Formula  Space group  System  Functional  Remark  Result
pristine monoclinic ZrO2(-111)  -  O atom (bonded to C, and to Zr of the surface) of intact adsorbed acetone, coverage 0.75 per nm²  r2SCAN on r2SCAN+rVV10 geometries  a bond of the surface opens  ground-state QTAIM charge of O -1.24 e; Bader charge on O in the core-hole state, including the charge of the hole -0.73 e; adsorbate Bader electron gain in the core-hole state (overstates charge transfer) 0.35
2H-MoTe2  -  Sc incorporated on the Mo sublattice (Sc_{Mo})  HSE06  less sure for a partly filled d or f shell; a charge may not be stable; not checked against measurements  (-2/-3) thermodynamic transition level above the valence band edge 1.21 eV; (-2/-3) thermodynamic transition level below the conduction band edge 0.00 eV
clean InAs(110)  -  reaction AlMe3 → AlMe2* + Me* (dissociative adsorption), 1.57 nm² cell  transition-state theory on rev-vdW-DF2//r2SCAN+rVV10  r2SCAN+rVV10 missed its lab check on barriers  log10 of the rate in s⁻¹ per unoccupied site for gas-phase reactant at 1 Torr crossing the barrier at 100 °C 4.8; log10 of the rate in s⁻¹ per unoccupied site for gas-phase reactant at 1 Torr crossing the barrier at 200 °C 3.7; log10 of the rate in s⁻¹ per unoccupied site for gas-phase reactant at 1 Torr crossing the barrier at 300 °C 3.0; log10 of the rate in s⁻¹ per unoccupied site for gas-phase reactant at 1 Torr crossing the barrier at 400 °C 2.6; base-10 logarithm of the rate constant (s⁻¹) at 100 °C, with the adsorbed state as the initial state 5.7; base-10 logarithm of the rate constant (s⁻¹) at 200 °C, with the adsorbed state as the initial state 7.3
InP (F-43m) with Cl on 3.12% of the P sites (6.1×10²⁰ cm⁻³)  -  periodic array of neutral dopants, at the undoped r2SCAN+rVV10 lattice, site symmetry m, no spin-orbit coupling  r2SCAN  not checked against measurements; the host is distorted throughout the cell  dopant-induced VB edge shift (host-core reference) -0.032 eV; VBM spectral weight 83 %; Cl contribution to the valence band maximum 1.3 %; doping-induced conduction band edge shift (aligned at the host cores) 0.106 eV; CBM spectral weight 75 %; Cl contribution to the conduction band minimum 0.2 %
step CH3OH* → CH2OH* + H* on p-cymene-precovered Ru(10-15) (0.6 p-cymene/nm²)  -  1.69 nm² cell, cymene: p-cymene  optB88-vdW//rev-vdW-DF2  the same calculation in rev-vdW-DF2 missed its lab check on clean surfaces' barriers; the search may have missed a lower arrangement of the layer; the clean surface's cell may differ in width  transition-state destabilization relative to the clean surface, both energies referenced to the gas (positive = less stable) 0.03 eV
amorphous SiO2 with 1.4 free OH per nm²  -  etch step (*O)SiF3 + H2O(g) → *OH + SiF3(OH)(g) (H2O breaking the last Si-O back bond; once the site has reacted with 2 HF), at the Si that starts bonded to F at 1.56, F at 1.57, F at 1.58 and O at 1.59 Å, whose 1.59 Å bond breaks, 1.45 nm² cell  transition-state theory on r2SCAN+rVV10  this method missed its lab check on barriers; a higher saddle may lie on the way; one patch of a glass that a learned potential made; one site of one small amorphous model; the surface is metastable, as it has a lower form  log10 of the forward rate per vacant site (s⁻¹) from the gas at a reactant partial pressure of 1 Torr and 25 °C -5.0; log10 of the forward rate per vacant site (s⁻¹) from the gas at a reactant partial pressure of 1 Torr and 250 °C -2.3; log10 of the forward rate per vacant site (s⁻¹) from the gas at a reactant partial pressure of 1 Torr and 600 °C -0.8; log10 of the forward rate constant (s⁻¹) at 25 °C, starting from the adsorbed reactant -3.9; log10 of the forward rate constant (s⁻¹) at 250 °C, starting from the adsorbed reactant 2.7; log10 of the forward rate constant (s⁻¹) at 600 °C, starting from the adsorbed reactant 6.2
Sb in place of one Mo atom 5.2 Å below the Mo(111) surface  -  -  BEEF-vdW on rescaled rev-vdW-DF2 geometries  the same calculation in rev-vdW-DF2 missed its lab check on pure metals  substitutional impurity formation energy (μ_Sb set by gaseous SbH3 minus 3/2 H2, μ_Mo by bulk solid Mo) -0.23 eV
gas-phase dissociative electron attachment e⁻ + Mo(CO)5(NMe3) → Mo(CO)4(NMe3)⁻ + CO  -  -  r2SCAN-D4//ωB97X-D3(BJ)  not checked against measurements  thermochemical onset at 0 K 0.33 eV
bare Co(0001)  -  recoil ejection of Co from the surface, kick 25° from the outward normal at a random open azimuth to the Co atom, which has 9 Co-Co bonds to the surface and is outermost, 0.63 nm² cell at 0 K, one trajectory after a recoil of 7.9 eV  r2SCAN molecular dynamics  -  change in potential energy ΔU at t = 104.24 fs 5.31 eV; change in potential energy ΔU at t = 131.43 fs 5.78 eV; change in potential energy ΔU at t = 169.38 fs 6.08 eV
3-atom Re cluster on the bare AlN(10-10) surface  -  lowest flat-lying form  r2SCAN+rVV10  -  closest Re···Re contact within the cluster 2.29 angstrom; shortest adsorbate–N(surface) distance 1.95 angstrom; cluster net charge from Bader analysis -0.37 e; ms of the cluster (Hirshfeld, net) 1.1 Bohr magnetons; adhesion energy of the cluster to the support, without cluster relaxation energy (positive = attractive) 7.60 eV
Si-rich hydrogenated amorphous silicon nitride (a-SiN:H, 13 at.% H, Si52N56H16 supercell)  -  one triplet O2 molecule, at one cell's lowest site, centred 2.16 Å from the nearest atom of the undisturbed glass, closest contact O to H 2.08 Å, at rest  r2SCAN+rVV10  the glass is a bond-switching model; the search can miss sites where the gas takes an electron or reacts  Bader charge q_mol of the molecule -0.11 e; ratio of the molecule's spin magnetic moment to its gas-phase value 0.95; internuclear distance of the molecule's bond 1.231 angstrom; maximum displacement magnitude among the glass matrix atoms 0.12 angstrom; host strain energy 0.03 eV
sublimation Cd2(C12H28NP2Se2)2(Me)2(s) → Cd2(C12H28NP2Se2)2(Me)2(g) (C12H28NP2Se2 has SMILES CC(C)P(=[Se])(N=P([Se-])(C(C)C)C(C)C)C(C)C)  -  molecular crystal, space group P-1, 1 formula unit per primitive cell  r2SCAN+rVV10//rev-vdW-DF2  the same calculation in rev-vdW-DF2 missed its lab check on differences between like compounds  magnitude of the static lattice energy (vibrations neglected) 247.3 kJ mol⁻¹; molar sublimation enthalpy Δ_subH_m(298 K) 244.3 kJ mol⁻¹
single Co atom adsorbed on the H-passivated Si(100)-2×1 surface with one H per dimer atom  -  -  rev-vdW-DF2  the same calculation in r2SCAN+rVV10 missed its lab check on barriers; it lies within the top layers, so is no ordinary adatom; the saddle lies beneath the surface  hopping barrier along the easiest diffusion direction 1.012 eV
an N vacancy near the interface of SiO2 on Si3N4 (model 2)  -  2.2 Å into the amorphous Si3N4 from interface 2, at a site bonded to 3 Si  HSE06  one site in one model; not converged with the cell's size; this method missed its lab check  +3/+1 trap level above the valence band edge of amorphous Si3N4 1.41 eV; EC − Et (+3/+1, a-Si3N4) 3.03 eV; +3/+1 trap level above the valence band edge of amorphous SiO2 4.03 eV; EC − Et (+3/+1, a-SiO2) 3.44 eV
AlCo  Pm-3m, cubic  under a constant hydrostatic tension of 2 GPa, in shear on (110) along [001], other stresses relaxed, stress and strain counted from the hydrostatic state  r2SCAN  run without spin, though a magnetic state lies lower at the highest stress  strain enthalpy at 21% shear strain 209.4 meV atom⁻¹; strain enthalpy at 24.5% shear strain 269.2 meV atom⁻¹; strain enthalpy at 28% shear strain 331.0 meV atom⁻¹; strain enthalpy at 31.5% shear strain 392.9 meV atom⁻¹; strain enthalpy at 35% shear strain 453.7 meV atom⁻¹
rhombohedral LaAlO3  -  Bi on Al's site  r2SCAN with HSE06 band edges  -  no-phonon line energy for hole trapping by the defect in charge state 0 2.88 eV; Franck–Condon relaxation energy on hole trapping by the 0 charge state 0.94 eV; ⟨ħω⟩ (h⁺ capture, initial q = 0) 82 meV; lower bound on the electron–phonon coupling strength (Huang–Rhys S) for hole capture at defect charge 0 11.4; classical energy barrier for hole capture by multiphonon emission at charge 0 1.01 eV; luminescence band width at 300 K for capture of a hole by the defect with charge 0 0.68 eV
an N vacancy near the interface of amorphous Al2O3 on amorphous Si3N4  -  5.2 Å into the amorphous Si3N4 from interface 2, at a site bonded to 3 Si  TASK  one site in one model; not converged with the cell's size; the same calculation in HSE06 missed its lab check  effective U for charge state -2 -1.02 eV
wet-etch step in which aqueous HF2⁻ breaks the Si-H bond of the silicon model cluster Si(SiH3)3-H  -  4 further explicit waters, etchant at 1 mol/L, associative path  ωB97M-V/C-PCM//B3LYP-D4  this method missed its lab check; the change with temperature is unreliable  per-bond log10 TST rate (rate in s⁻¹) for 1 M etchant at T = 80 °C -2.8
gaseous SnCl2(AsH3)  -  name: (arsine)dichlorotin  G0W0@ωB97X-D3(BJ)//ωB97X-D3(BJ)  not checked against measurements  ionisation energy of occupied level 8, counted from the highest, degenerate levels grouped 14.4 eV; ionisation energy of occupied level 9, counted from the highest, degenerate levels grouped 15.6 eV; ionisation energy of occupied level 10, counted from the highest, degenerate levels grouped 21.9 eV; ionisation energy of occupied level 11, counted from the highest, degenerate levels grouped 23.7 eV; ionisation energy of occupied level 12, counted from the highest, degenerate levels grouped 24.1 eV
the reaction H2O2* → OOH* + H* on Rh(111) precovered with 9.9 CO per nm²  -  1.01 nm² cell  optB88-vdW//rev-vdW-DF2  the same calculation in rev-vdW-DF2 missed its lab check on clean surfaces' barriers; an adsorbed state may be short-lived  Ea,rev (from separately adsorbed products) 0.64 eV
Ruddlesden-Popper phase Sr5Ti4O13 with 4 Ba substituted for Sr in a cell of 2 formula units  -  lowest arrangement found, stress-free, space group Fmm2  r2SCAN+rVV10  not checked against measurements  ⟨Sr–X⟩ bond length 2.686 angstrom; shortest Sr–X bond (X = any bonded atom) 2.469 angstrom; Sr-site ECoN 9.6; largest deviation of Sr from its ideal lattice site 0.06 angstrom; ⟨Ba–X⟩ bond length 2.818 angstrom; shortest Ba–X bond (X = any bonded atom) 2.762 angstrom
GaN  -  Ga–Cd defect pair (Ga_{i}–Cd_{Ga}), charge +1, spin 1/2, about Cs symmetry  r2SCAN on HSE06 geometries  this charge is never the stable one  total net spin on cadmium atoms 0.02 electrons; total net spin on gallium atoms 0.41 electrons; total net spin on nitrogen atoms 0.58 electrons
substitutional Mg at the Σ5(310)[001] symmetric tilt grain boundary in fcc Cu  -  one Mg atom per 0.20 nm² of boundary, pulled along its normal at 0 K with the lateral lattice held, 40-site bicrystal 3.6 Å across at its narrowest with boundaries 12 Å apart, strain counted from the clean bicrystal's length, tension positive  r2SCAN  -  normal stress at 18% strain 15.8 GPa; normal stress at 18.75% strain 15.8 GPa
TiO2(101) (anatase, clean surface)  -  O atom (bonded to C, and to Ti of the surface; one of 2 alike) of intact adsorbed W(CO)6, coverage 0.86 per nm²  r2SCAN on r2SCAN+rVV10 geometries  -  ground-state QTAIM charge of O -1.17 e; Bader charge on O in the core-hole state, including the charge of the hole -0.72 e; adsorbate Bader electron gain in the core-hole state (overstates charge transfer) 0.07
amorphous In-Zn oxide (In:Zn = 1:5)  -  Zn atom (bonded to 4 O; to 5 O without the defect; 2.42 Å from the defect) at an O vacancy (charge 0; the missing O was bonded to 4 Zn; nearest metals Zn at 1.7 Å, Zn at 1.7 Å, Zn at 1.8 Å, Zn at 2.4 Å and Zn at 3.2 Å)  LAK on r2SCAN geometries  such values missed their lab check; a learned potential made the glass  C_Q(⁶⁷Zn) 41.7 MHz
amorphous In-Zn oxide (In:Zn = 5:1)  -  O atom (neighbours In at 2.06 Å (which has 5 O), Zn at 2.10 Å (4 O), Zn at 2.15 Å (5 O), In at 2.29 Å (5 O); 2.8 Å from the defect) at an O vacancy (charge +2; the missing O was bonded to 2 In and 1 Zn; nearest metals Zn at 2.3 Å, In at 2.5 Å, In at 2.9 Å, Zn at 3.2 Å and In at 3.2 Å)  LAK ΔSCF on r2SCAN geometries  not checked against measurements; a learned potential made the glass; without the cell's charged background, about 0.2 eV higher per unit of positive charge  O 1s binding energy relative to the average for oxygen in the defect-free film 0.23 eV
GaInZnO4  R3m, rhombohedral  Gd incorporated on the Ga sublattice (Gd_{Ga}), ordered model, neutral, 1e20 defects/cm³  HSE06 (partly with r2SCAN force constants) + T-matrix and Boltzmann transport  the same calculation in r2SCAN missed its lab check; the real, disordered material conducts heat much less well  κ_lat perpendicular to c at 300 K 22.0 W/(m K); lattice thermal conductivity along the c axis at 300 K 15.4 W/(m K)
antipolar orthorhombic (Pbca) ZrO2 with Er on 6.25% of the cation sites and compensating vacancies on 1.56% of the O sites  -  clamped to the polar phase's (111) plane at +2% biaxial strain, in its own lowest orientation, one quasi-random Zr30Er2O63 cell  LDA  not checked against measurements; 4f levels left out  calculated E_gap (counting any defect levels) 3.5 eV
amorphous mixed oxide of indium, gallium and zinc in the atomic proportions 4:1:1  -  O atom (neighbours In at 2.09 Å (which has 4 O), In at 2.14 Å (5 O), In at 2.19 Å (5 O), In at 2.29 Å (6 O); 2.28 Å from the defect) at an O vacancy (charge +2; the missing O was bonded to 4 In; nearest metals In at 2.2 Å, In at 2.4 Å, In at 2.5 Å, In at 2.7 Å and In at 3.6 Å), 1 eV broadening, energy scale calibrated to ZnO's measured peak  r2SCAN with a full core hole  such values missed their lab check; a learned potential made the glass  rising-edge energy at 0.25 Mb in the O K-edge absorption spectrum 531.84 eV; center of gravity of the O K-edge absorption from 528 to 548 eV 538.34 eV; O K-edge XANES peak energy (peak 1 of 2) 533.6 eV; hν at the 2nd of 2 O K-edge absorption maxima 540.1 eV
amorphous mixed oxide of indium, gallium and zinc in the atomic proportions 3:1:2  -  In atom (bonded to 6 O; 2.83 Å from the defect) at interstitial H (charge -1; as H on metal; nearest metals Zn at 1.7 Å, In at 1.8 Å, In at 2.8 Å, In at 2.8 Å and Ga at 3.4 Å)  HSE06 on r2SCAN geometries  such values missed their lab check, which had only other elements; a learned potential made the glass; usually not the lowest form at this charge  indium-115 quadrupolar coupling C_Q -221 MHz
the reaction Al(CH3CH(CH2)CH3)2(CH2CHCH2)* → Al(CH3CH(CH2)CH3)2* + CH2CHCH2* on Al-terminated Ni2Al3(10-11)  -  -  optB88-vdW//rev-vdW-DF2  this method puts whole depositions too far uphill  ΔE_rxn (species adsorbed separately) -0.52 eV
GaP  -  missing P atom (V_{P}), net spin 0 μB at charge -1 and 1 μB at charge -2  r2SCAN  one charge is never the lowest (negative U); such energies were too low in their lab check  vertical photoionisation energy for electron release from charge state -2 0.42 eV; vertical emission energy for radiative capture of a hole by the defect in charge state -2 1.42 eV